Simulation summary

Q: What does WC give for Ba<sub>2</sub>SrAs<sub>2</sub> in No. 164?
A: The maximum phonon frequency at Γ (simulation cell) is 148.4 cm⁻¹ and the energy relative to the composition-weighted average of Sr<sub>3</sub>As<sub>2</sub> and Ba<sub>3</sub>As<sub>2</sub> in their P-3m1 forms is 27.40 meV per atom.

Q: What does PET-MAD-S 1.6 (machine-learned potential) give for VIr<sub>3</sub>Al<sub>2</sub> in No. 123?
A: The maximum phonon frequency at Γ (simulation cell) is 405.5 cm⁻¹.

Q: What does MACE-MPA-0 (machine-learned potential) give for BaAgO<sub>2</sub> in No. 65?
A: The maximum phonon frequency at Γ (simulation cell) is 408.0 cm⁻¹.

Q: What does r2SCAN+D3(BJ)-ATM give for Na2ZrCl6 in I4/m?
A: The maximum phonon frequency at Γ (simulation cell) is 339.5 cm⁻¹.

Q: What does HSE06+D3 give for Ir<sub>4</sub>SO<sub>3</sub>Cl<sub>4</sub> in No. 156?
A: The maximum phonon frequency at Γ (simulation cell) is 548.1 cm⁻¹.

Task: estimate the PET-MAD-S 1.6 (machine-learned potential) result for ordered InGaGeTe<sub>0.5</sub>Se<sub>2.5</sub> in No. 38.
Answer: maximum phonon frequency at Γ (simulation cell) 172.3 cm⁻¹

Task: estimate the PET-MAD-S 1.6 (machine-learned potential) result for antiperovskite Ca<sub>3</sub>SnO.
Answer: maximum phonon frequency at Γ (simulation cell) 353.0 cm⁻¹

Task: estimate the HSE06 hybrid DFT result for Ir<sub>3</sub>RhP<sub>4</sub>S<sub>4</sub> in No. 146.
Answer: maximum phonon frequency at Γ (simulation cell) 492.7 cm⁻¹ and energy relative to the composition-weighted average of IrPS and RhPS in their P213 forms -0.427 meV per atom

Q: What does PET-MAD-S 1.6 (machine-learned potential) give for ordered Mo<sub>0.5</sub>W<sub>0.5</sub>O<sub>3</sub> in No. 35?
A: The maximum phonon frequency at Γ (simulation cell) is 1001 cm⁻¹.

Q: What does DFT (PBEsol) give for ordered MgAl<sub>0.75</sub>Ga<sub>0.25</sub>AsO in No. 1?
A: The maximum phonon frequency at Γ (simulation cell) is 590.8 cm⁻¹, the energy relative to the composition-weighted average of MgGaAsO and MgAlAsO in their Pca21 forms is 0.614 meV per atom and the orientationally averaged effective hole mass (harmonic average) is 1.056 mₑ.

Task: estimate the HSE06 hybrid DFT result for Zn<sub>3</sub>In<sub>3</sub>As<sub>2</sub>PTe<sub>3</sub> in No. 8.
Answer: maximum phonon frequency at Γ (simulation cell) 318.9 cm⁻¹ and energy relative to the composition-weighted average of ZnInAsTe and ZnInPTe in their R3m forms 0.038 meV per atom

Task: estimate the SevenNet-0 (machine-learned potential) result for BaSrCu3O5 in Amm2.
Answer: maximum phonon frequency at Γ (simulation cell) 542.5 cm⁻¹ and energy relative to the composition-weighted average of Sr<sub>2</sub>Cu<sub>3</sub>O<sub>5</sub> and Ba<sub>2</sub>Cu<sub>3</sub>O<sub>5</sub> in their Cmmm forms 13.19 meV per atom